First-principles data

| Compound | Space group | Method | Calculated least direct gap [eV] |
|---|---|---|---|
| CrBa2O4 | P2_1/m | r²SCAN+U | 1.92 |